Calculated properties

When tetragonal ordered Ta0.1Nb0.9(101) surface (space group P4/mmm, #123) (12.8 Å thick film) is calculated with rMS-RPBEl (remark: doubtful: it includes the strain energy of another functional's geometry), the surface energy is 2.46 J/m².
When tetragonal AgCuIn2Te4 (space group I-42m, #121) is calculated with HSE06, the computed band gap is 0.68 eV.
When Cu substituting for Ni in Nb3Ni (space group Pm-3n) (1 in 8) is calculated with r2SCAN, the lattice constant a is 5.074 Å, the mean distance from the doped site to its 12 nearest neighbours is 2.845 Å and the change in volume per atom is 0.240 %.
We ran WC on a neutral O-site vacancy (VO) (next to 2 Ta and 1 Ti) in monoclinic MgTiTa2O8 (space group C2, #5) (supercell size: 48 atoms, reference: pure elements) (remark: doubtful: it includes the strain energy of another functional's geometry) and found that its formation energy is 5.54 eV.
When a neutral P-site vacancy (VP) (next to 4 S) in monoclinic LaTl2P2S7 (space group C2/m, #12) (24-atom supercell) is calculated with EV93 (remark: doubtful), the computed widest gap near the Fermi level is 0.764 eV.
We ran PBEsol on tetragonal MnFe2Al3(101) surface (space group P4/mmm, #123) (5.4 Å thick film) and found that its magnetic moment is 0.79 μB per atom.
When Sr replacing Ba (SrBa) (site 2 of 2) in monoclinic Ba2BiNbO6 (space group C2/c, #15) (site fraction 1/8) is calculated with PET-OMat-S+D3(BJ) (machine-learned potential), the substitution energy is 0.01 eV.
We ran PBEsol on ZrFe4P2 (space group P42/mnm) and found that its density of states within about 0.4 eV of the Fermi level is 1.095 states/eV per atom, its spin polarisation near the Fermi level is -2.87 % and its largest spin moment on one atom is 0.284 μB.
When trigonal MgCd2SSe2(11-20) surface (space group P3m1, #156) (3.9 Å thick film) is calculated with PBEsol, the computed band gap is 2.01 eV.
We ran mTASK on a thin (11-20)-oriented layer of CdInSbSe (approximately 9 Å thick, indexed in the ordered unit cell, with Bi on the outermost Sb sites) and found that its ionization energy is 4.88 eV.
When tetragonal ordered Ga0.8Al0.2Sb(100) surface (space group I-4, #82) (14.5 Å thick film) is calculated with HSE06 (remark: doubtful: it includes the strain energy of another functional's geometry), the surface energy is 0.76 J/m².
We ran HSEsol on As substituting for P (site 1 of 8) in Ga3Al3B2P8 (space group R3m) (1 in 24) and found that its computed widest gap near the Fermi level is 1.520 eV and its computed gap between filled and empty levels is 1.520 eV.
When the (110) surface of CsPdCl3 (space group Ibam) (8.3 Å film) is calculated with HSE06, the electron affinity is 3.73 eV.
We ran r2SCAN on Lu substituting for Ba in BaZnP2O7 (space group P-1) (1 in 4) and found that its net spin moment of the cell is 1 μB and its largest spin moment on one atom is 0.103 μB.
When a neutral Ta-site vacancy (VTa) (next to 5 Ta and 3 W) in monoclinic Ta3W2Mo (space group Pm, #6) (36-atom supercell) is calculated with optB88-vdW, the density of states within about 0.4 eV of the Fermi level is 0.763 states/eV per atom.
We ran PBEsol+DMFT on Cd substituting for Ag (3-fold site) in Ca2RuAg3O6 (space group C2/m) (1 in 9) (remark: not the ground state) and found that its largest lasting moment of a d shell in the paramagnet is 2.443 μB and its largest instantaneous moment of a d shell is 2.740 μB.
When orthorhombic TaNiSi (space group Pnma, #62) is calculated with PBEsol, the formation energy is -0.75 eV per atom.
We ran r²SCAN+D3(BJ)+SOC on Nb substituting for Sc in L12 ScIr3 (space group Pm-3m) (1 in 8) (remark: doubtful: it includes the strain energy of another functional's geometry) and found that its substitution energy is -0.19 eV.
We ran HSE06 on rhombohedral CrTiSiN(11-20) surface (space group R3m, #160) (5.8 Å thick film) and found that its computed band gap is 0.00 eV.
We ran PBEsol on monoclinic V3Mo8(100) surface (space group C2/m, #12) (9.4 Å thick film) and found that its surface energy is 3.39 J/m².
When a neutral Sr self-interstitial (Sr_i) in trigonal Ba5Sr2Au2 (space group P-3m1, #164) (36-atom supercell) is calculated with r2SCAN (remark: doubtful: the cell, or its vacuum, may be too small for this result), the largest shift of a host atom is 1.920 Å.
When As replacing N (AsN) (site 1 of 3) in monoclinic In2Al2N3P (space group Pm, #6) (site fraction 1/12) is calculated with HISS, the density of states within about 0.4 eV of the Fermi level is 0.005 states/eV per atom.
We ran PBEsol+DMFT on Fe replacing Al (FeAl) in cubic MnCo2Al (space group Fm-3m, #225) (site fraction 1/8) and found that its largest lasting moment of a d shell in the paramagnet is 3.243 μB and its largest instantaneous moment of a d shell is 3.464 μB.
When a (100) film of CaCo4As2 (about 14 Å thick (on the ordered crystal's own axes), with Bi for the outermost As) is calculated with vdW-DF-cx, the work function is 3.74 eV.